First-principles data

At the DFT-LDA level, tetragonal Tl2SbBi (space group P-4m2) (remark: without LO-TO splitting) shows a highest zone-center phonon frequency of 143 cm⁻¹. According to MACE-MPA-0 (machine-learned potential), tetragonal Ti2WCr3 (space group P4/mmm) (remark: without LO-TO splitting) has a highest zone-center phonon frequency of 287 cm⁻¹. According to r2SCAN meta-GGA, tetragonal ScCrC2 (space group P4/nmm) (remark: without LO-TO splitting) has a highest zone-center phonon frequency of 1182 cm⁻¹. According to SevenNet-0 (machine-learned potential), tetragonal Na2ZnSnSe4 (space group I-42m) (remark: without LO-TO splitting) has a highest zone-center phonon frequency of 224 cm⁻¹. According to SevenNet-0 (machine-learned potential), rhombohedral Li3CuF6 (space group R3) (remark: without LO-TO splitting) has a highest zone-center phonon frequency of 410 cm⁻¹. At the PET-OMAD-S (machine-learned potential) level, cubic Zr4Pt7Ge6 (space group Im-3m) (remark: without LO-TO splitting) shows a highest zone-center phonon frequency of 247 cm⁻¹. According to SevenNet-0+D3(BJ) (machine-learned potential), monoclinic Cu2Tl2SiGeSe8 (space group C2) (remark: without LO-TO splitting) has a highest zone-center phonon frequency of 387 cm⁻¹. At the MACE-MPA-0 (machine-learned potential) level, monoclinic Ba3TaO6 (space group C2/m) (remark: without LO-TO splitting) shows a highest zone-center phonon frequency of 665 cm⁻¹. At the MACE-MPA-0 (machine-learned potential) level, tetragonal Cs2Ba2PAs (space group P4mm) (remark: without LO-TO splitting) shows a highest zone-center phonon frequency of 192 cm⁻¹. According to MACE-MPA-0 (machine-learned potential), monoclinic Mg3Hg2ZnTe6 (space group Cm) (remark: without LO-TO splitting) has a highest zone-center phonon frequency of 246 cm⁻¹. According to rev-vdW-DF2, CdAl2SnO6 (space group P-3m1) (remark: without LO-TO splitting) has a highest zone-center phonon frequency of 845 cm⁻¹. According to MACE-MPA-0 (machine-learned potential), YMn2Ga2 (space group I4/mmm) (remark: not the ground state; without LO-TO splitting) has a highest zone-center phonon frequency of 221 cm⁻¹. According to PET-OMat-S (machine-learned potential), TaTiP (space group Pnma) (remark: without LO-TO splitting) has a highest zone-center phonon frequency of 452 cm⁻¹. According to DFT (PBEsol), tetragonal Ta4Ni (space group I4/m) (remark: without LO-TO splitting) has a highest zone-center phonon frequency of 186 cm⁻¹. According to MACE-MPA-0 (machine-learned potential), trigonal BaTiAs2O8 (space group P-3) (remark: without LO-TO splitting) has a highest zone-center phonon frequency of 891 cm⁻¹. According to PET-OMat-S (machine-learned potential), tetragonal K2GaH5 (space group P4/mmm) (remark: without LO-TO splitting) has a highest zone-center phonon frequency of 1397 cm⁻¹. At the rVV10 level, NbWSe4 (space group Pm) (remark: without LO-TO splitting) shows a highest zone-center phonon frequency of 284 cm⁻¹. According to PET-OMat-S (machine-learned potential), monoclinic MgPb3Hg2Te6 (space group C2) (remark: without LO-TO splitting) has a highest zone-center phonon frequency of 212 cm⁻¹. According to DFT (PBEsol), tetragonal PbLiSeF (space group P4/nmm) (remark: without LO-TO splitting) has a highest zone-center phonon frequency of 404 cm⁻¹. According to MACE-MPA-0 (machine-learned potential), monoclinic Ca2HfSnPN3 (space group Pm) (remark: without LO-TO splitting) has a highest zone-center phonon frequency of 559 cm⁻¹. According to DFT (PBEsol), tetragonal VMnAl2 (space group P4/mmm) (remark: without LO-TO splitting) has a highest zone-center phonon frequency of 351 cm⁻¹. At the PET-OMat-S (machine-learned potential) level, Co3Ni7 (space group Amm2) (remark: without LO-TO splitting) shows a highest zone-center phonon frequency of 277 cm⁻¹. At the PET-OMAD-S (machine-learned potential) level, tetragonal Cd3Mg2S3Te2 (space group I-4m2) (remark: without LO-TO splitting) shows a highest zone-center phonon frequency of 319 cm⁻¹. According to PET-OMat-S (machine-learned potential), tetragonal FeCo4Ni4 (space group I4/mmm) (remark: without LO-TO splitting) has a highest zone-center phonon frequency of 268 cm⁻¹.